Calculated properties

Within PBEsol on HSE06 geometries, Al on Ga's site next to Mn on Ga's site in wurtzite GaN (P63mc) (charge 0, spin 2, about Cs symmetry, nucleus: Ga with 4 N at 1.92 to 1.95 Å, 3.22 Å from the atom with the most spin, mean of 2 alike) is found to have a ⁶⁹Ga nuclear quadrupole coupling eQV_zz/h of 2.69 MHz and a Voronoi spin population of the atom of 0.016 electrons. Within HSE06, a pair made of a Ca atom occupying a Ga lattice site and a N atom occupying an O lattice site in monoclinic Ga<sub>2</sub>O<sub>3</sub> (charge +3, spin 1/2, on the O site with 3 Ga at a mean 1.91 Å and the Ga site with 6 O at a mean 2.00 Å, about C1 symmetry, nucleus: Ga with 3 O at 1.78 to 1.79 Å and 1 N at 2.24 Å, 2.24 Å from the atom with the most spin) is found to have a ⁶⁹Ga nuclear quadrupole coupling eQV_zz/h of 82.2 MHz, a quadrupolar asymmetry parameter η<sub>Q</sub> of 0.02, a Voronoi spin population of the atom of 0.003 electrons, a net s-electron spin within the atom's projector augmented-wave sphere of -0.001 electrons and an integrated d spin density inside the atomic PAW sphere of 0.004 electrons.